Calculations on a palladium-on-magnesium substitution (PdMg) in MgO (Fm-3m) (total spin moment of 1 μB in the +1 charge state and 2 μB in the 0 charge state) with hybrid DFT (HSE06) (remark: such values missed their lab check) yield a Franck–Condon relaxation energy in charge state +1 after a vertical transition from charge state 0 of 1.40 eV, a Huang–Rhys factor S for relaxation in charge state +1 from the geometry of charge state 0 of 19, an accepting-mode phonon energy ħΩ for charge state +1, along the +1/0 configuration coordinate of 67 meV, a Franck–Condon relaxation energy in charge state 0 after a vertical transition from charge state +1 of 1.57 eV, a Huang–Rhys factor S for relaxation in charge state 0 from the geometry of charge state +1 of 22 and an accepting-mode phonon energy ħΩ for charge state 0, along the +1/0 configuration coordinate of 67 meV.
With DFT (r2SCAN), we obtain for the complex formed by interstitial hydrogen and a titanium-on-silicon substitution (H(i)–Ti(Si)) in beta-Si3N4 (P63/m) (spin state with total moment 1 μB for defect charge 0 and 0 μB for defect charge -1, metastable form of the defect at charge -1) (remark: a lower electronic state was found; such values missed their lab check) a Franck–Condon relaxation energy in charge state 0 after a vertical transition from charge state -1 of 1.24 eV, a Huang–Rhys factor S for relaxation in charge state 0 from the geometry of charge state -1 of 24, an accepting-mode phonon energy ħΩ for charge state 0, along the 0/-1 configuration coordinate of 47 meV, a Franck–Condon relaxation energy in charge state -1 after a vertical transition from charge state 0 of 0.88 eV, a Huang–Rhys factor S for relaxation in charge state -1 from the geometry of charge state 0 of 18 and an accepting-mode phonon energy ħΩ for charge state -1, along the 0/-1 configuration coordinate of 40 meV.
Calculations on the complex formed by interstitial lithium and gold at a substitutional site (Li(i)–Au(Si)) in diamond cubic Si (Fd-3m) (total spin moment of 1 μB in the -1 charge state and 0 μB in the -2 charge state) with DFT (r2SCAN) (remark: one charge would lose its carrier to a band; such values missed their lab check) yield a Franck–Condon relaxation energy in charge state -1 after a vertical transition from charge state -2 of 0.06 eV, a Huang–Rhys factor S for relaxation in charge state -1 from the geometry of charge state -2 of 3.2, an accepting-mode phonon energy ħΩ for charge state -1, along the -1/-2 configuration coordinate of 20 meV, a Franck–Condon relaxation energy in charge state -2 after a vertical transition from charge state -1 of 0.07 eV, a Huang–Rhys factor S for relaxation in charge state -2 from the geometry of charge state -1 of 3.7 and an accepting-mode phonon energy ħΩ for charge state -2, along the -1/-2 configuration coordinate of 20 meV.
With HISS, we obtain for a silicon-on-yttrium substitution (SiY) in bixbyite Y2O3 (Y site in a shell of 6 O, mean radius 2.28 Å, charge states -1 and -2 with net moments of 0 μB and 1 μB respectively, the -2 state being metastable) (remark: it has rearranged away from the named sites; such values missed their lab check) a Franck–Condon relaxation energy in charge state -1 after a vertical transition from charge state -2 of 1.36 eV, a Huang–Rhys factor S for relaxation in charge state -1 from the geometry of charge state -2 of 36, an accepting-mode phonon energy ħΩ for charge state -1, along the -1/-2 configuration coordinate of 33 meV and an accepting-mode phonon energy ħΩ for charge state -2, along the -1/-2 configuration coordinate of 33 meV.
Calculations on N on O's site in HfO2 (Pca21) (on the O site with 3 Hf neighbours at a mean 2.10 Å, net spin 1 μB at charge +2 and 0 μB at charge +1, in a metastable form at charge +2) with DD-r2SCAN (remark: such values missed their lab check) yield a Franck–Condon relaxation energy in charge state +2 after a vertical transition from charge state +1 of 1.41 eV, a Huang–Rhys factor S for relaxation in charge state +2 from the geometry of charge state +1 of 40, an accepting-mode phonon energy ħΩ for charge state +2, along the +2/+1 configuration coordinate of 31 meV, a Franck–Condon relaxation energy in charge state +1 after a vertical transition from charge state +2 of 1.48 eV, a Huang–Rhys factor S for relaxation in charge state +1 from the geometry of charge state +2 of 40 and an accepting-mode phonon energy ħΩ for charge state +1, along the +2/+1 configuration coordinate of 32 meV.
Calculations on the complex formed by a phosphorus-on-carbon substitution and a magnesium-on-silicon substitution (PC–MgSi) in 4H-SiC (on the quasi-cubic site of C and the quasi-cubic site of Si, net spin 2 μB at charge +1 and 1 μB at charge 0) with DFT (r2SCAN) (remark: the spin is unsure; such values missed their lab check) yield a Franck–Condon relaxation energy in charge state +1 after a vertical transition from charge state 0 of 0.21 eV, a Huang–Rhys factor S for relaxation in charge state +1 from the geometry of charge state 0 of 3.2, an accepting-mode phonon energy ħΩ for charge state +1, along the +1/0 configuration coordinate of 49 meV, a Franck–Condon relaxation energy in charge state 0 after a vertical transition from charge state +1 of 0.25 eV, a Huang–Rhys factor S for relaxation in charge state 0 from the geometry of charge state +1 of 3.8 and an accepting-mode phonon energy ħΩ for charge state 0, along the +1/0 configuration coordinate of 53 meV.
With hybrid DFT (HSE06), we obtain for a silver-on-hafnium substitution (AgHf) in ordered Hf0.5Zr0.5O2 (Pc) (spin state with total moment 2 μB for defect charge +1 and 1 μB for defect charge 0, metastable form of the defect at charge 0) (remark: the same atoms are lower as another defect; from an extrapolated curve; such values missed their lab check) a Franck–Condon relaxation energy in charge state +1 after a vertical transition from charge state 0 of 1.00 eV and a Huang–Rhys factor S for relaxation in charge state +1 from the geometry of charge state 0 of 29.
With hybrid DFT (HSE06), we obtain for an arsenic-on-oxygen substitution (AsO) in sapphire (Al2O3) (spin state with total moment 0 μB for defect charge +3 and 1 μB for defect charge +2, metastable form of the defect at charge +3) (remark: it has rearranged away from the named sites; one charge is never the lowest (negative U); such values missed their lab check) a Franck–Condon relaxation energy in charge state +3 after a vertical transition from charge state +2 of 1.94 eV, a Huang–Rhys factor S for relaxation in charge state +3 from the geometry of charge state +2 of 42, an accepting-mode phonon energy ħΩ for charge state +3, along the +3/+2 configuration coordinate of 41 meV, a Franck–Condon relaxation energy in charge state +2 after a vertical transition from charge state +3 of 2.29 eV, a Huang–Rhys factor S for relaxation in charge state +2 from the geometry of charge state +3 of 60 and an accepting-mode phonon energy ħΩ for charge state +2, along the +3/+2 configuration coordinate of 34 meV.
Calculations on a selenium-on-oxygen substitution (SeO) in cubic In2O3 (total spin moment of 1 μB in the +1 charge state and 0 μB in the 0 charge state) with DD-r2SCAN (remark: one charge is never the lowest (negative U); such values missed their lab check) yield a Franck–Condon relaxation energy in charge state +1 after a vertical transition from charge state 0 of 0.96 eV, a Huang–Rhys factor S for relaxation in charge state +1 from the geometry of charge state 0 of 42, an accepting-mode phonon energy ħΩ for charge state +1, along the +1/0 configuration coordinate of 19 meV, a Franck–Condon relaxation energy in charge state 0 after a vertical transition from charge state +1 of 1.36 eV, a Huang–Rhys factor S for relaxation in charge state 0 from the geometry of charge state +1 of 54 and an accepting-mode phonon energy ħΩ for charge state 0, along the +1/0 configuration coordinate of 22 meV.
With HISS, we obtain for the complex formed by a monovacancy and oxygen at a substitutional site (VC–OC) in diamond (C) (total spin moment of 3 μB in the -1 charge state and 2 μB in the -2 charge state) (remark: the spin is unsure; a lower electronic state was found; such values missed their lab check) a Franck–Condon relaxation energy in charge state -1 after a vertical transition from charge state -2 of 0.30 eV, a Huang–Rhys factor S for relaxation in charge state -1 from the geometry of charge state -2 of 4.3, an accepting-mode phonon energy ħΩ for charge state -1, along the -1/-2 configuration coordinate of 70 meV, a Franck–Condon relaxation energy in charge state -2 after a vertical transition from charge state -1 of 0.30 eV, a Huang–Rhys factor S for relaxation in charge state -2 from the geometry of charge state -1 of 4.3 and an accepting-mode phonon energy ħΩ for charge state -2, along the -1/-2 configuration coordinate of 68 meV.
With hybrid DFT (HSE06), we obtain for a chromium-on-boron substitution (CrB) in cubic BN (total spin moment of 2 μB in the +1 charge state and 3 μB in the 0 charge state) (remark: such values missed their lab check) a Franck–Condon relaxation energy in charge state +1 after a vertical transition from charge state 0 of 0.64 eV, a Huang–Rhys factor S for relaxation in charge state +1 from the geometry of charge state 0 of 8.6, an accepting-mode phonon energy ħΩ for charge state +1, along the +1/0 configuration coordinate of 64 meV, a Franck–Condon relaxation energy in charge state 0 after a vertical transition from charge state +1 of 0.65 eV, a Huang–Rhys factor S for relaxation in charge state 0 from the geometry of charge state +1 of 8.5 and an accepting-mode phonon energy ħΩ for charge state 0, along the +1/0 configuration coordinate of 66 meV.
Calculations on a nickel-on-zirconium substitution (NiZr) in baddeleyite (ZrO2) (total spin moment of 1 μB in the +1 charge state and 2 μB in the 0 charge state) with DFT (r2SCAN) (remark: the same atoms are lower as another defect; the spin is unsure; a lower electronic state was found; such values missed their lab check) yield a Franck–Condon relaxation energy in charge state +1 after a vertical transition from charge state 0 of 0.82 eV, a Huang–Rhys factor S for relaxation in charge state +1 from the geometry of charge state 0 of 15, an accepting-mode phonon energy ħΩ for charge state +1, along the +1/0 configuration coordinate of 45 meV, a Franck–Condon relaxation energy in charge state 0 after a vertical transition from charge state +1 of 0.96 eV, a Huang–Rhys factor S for relaxation in charge state 0 from the geometry of charge state +1 of 20 and an accepting-mode phonon energy ħΩ for charge state 0, along the +1/0 configuration coordinate of 42 meV.